First-principles data

| formula | space group | functional | result |
|---|---|---|---|
| Ag4MgSnTe4 | Cm | HSEsol | energy of formation -0.29 eV per atom |
| Th₂Ru₃Ir₃B₄ | Imm2 | r2SCAN meta-GGA | net moment 0.02 μB per atom |